Computed values

r²SCAN predicts that In3AlSb2As2 (space group C2) has a calculated band gap of 0.50 eV.